First-principles data

According to AM05, a (100)-oriented surface of orthorhombic InGaAlSb3 (indium gallium aluminum antimonide) (No. 44) (8.9-Å-thick slab) has an E_vac − E_VBM of 4.4 eV.
At the PBEsol level, a (100)-oriented surface of orthorhombic HfTiO4 (hafnium titanate) (No. 31) (7.8-Å-thick slab) shows an E_vac − E_VBM of 7.4 eV.
According to PBEsol+D3(BJ), the (010) surface of Al6As4SbP (Cm) (12.3 Å film) has an E_vac − E_VBM of 5.2 eV.
At the WC level, a rhombohedral YCuOS(11-20) slab (No. 160) (11.4-Å-thick slab) shows an E_vac − E_VBM of 4.0 eV.